phonons at Γ and the response to a field (r²SCAN+rVV10) gives cesium nitrate (No. 59) a zero-frequency dielectric constant ε(0) given to AMSET of 5.2 and an effective polar phonon energy of 22 meV.
phonons at Γ and the response to a field (r²SCAN+rVV10) gives Cu₂InAlSe₂S₂ (No. 1) a zero-frequency dielectric constant ε(0) given to AMSET of 10.0 and an effective polar phonon energy of 32 meV.
phonons at Γ and the response to a field (r²SCAN) predicts that chalcopyrite BeSnAs₂ (No. 122) has a zero-frequency dielectric constant ε(0) given to AMSET of 13.3 and an effective polar phonon energy of 29 meV.
phonons at Γ and the response to a field (r²SCAN+rVV10) predicts that In₇AlP₈ (No. 216) has a zero-frequency dielectric constant ε(0) given to AMSET of 12.0 and an effective polar phonon energy of 43 meV.
phonons at Γ and the response to a field (r²SCAN+rVV10) gives lead hexathiohypodiphosphate (No. 14) a zero-frequency dielectric constant ε(0) given to AMSET of 35.6 and an effective polar phonon energy of 19 meV.
phonons at Γ and the response to a field (r²SCAN+U) gives rubidium ditungstate (No. 14) a zero-frequency dielectric constant ε(0) given to AMSET of 14.3 and an effective polar phonon energy of 50 meV.
phonons at Γ and the response to a field (r²SCAN+rVV10) predicts that HgCd₃Se₄ (No. 215) has a zero-frequency dielectric constant ε(0) given to AMSET of 13.2 and an effective polar phonon energy of 16 meV.
phonons at Γ and the response to a field (r²SCAN+rVV10) predicts that TeSe₂ (No. 5) has a zero-frequency dielectric constant ε(0) given to AMSET of 19.8 and an effective polar phonon energy of 17 meV.
phonons at Γ and the response to a field (r²SCAN+rVV10) predicts that orthorhombic lithium thiogallate has a zero-frequency dielectric constant ε(0) given to AMSET of 7.2 and an effective polar phonon energy of 48 meV.
phonons at Γ and the response to a field (r²SCAN+rVV10) gives GaSbS4 (P2/m) a zero-frequency dielectric constant ε(0) given to AMSET of 15.9 and an effective polar phonon energy of 38 meV.
phonons at Γ and the response to a field (r²SCAN) predicts that ZnBe₂Te₃ (No. 9) has a zero-frequency dielectric constant ε(0) given to AMSET of 9.1 and an effective polar phonon energy of 36 meV.
phonons at Γ and the response to a field (r²SCAN+rVV10) gives Cu₂ZnSiTeSe₃ (No. 8) a zero-frequency dielectric constant ε(0) given to AMSET of 11.2 and an effective polar phonon energy of 28 meV.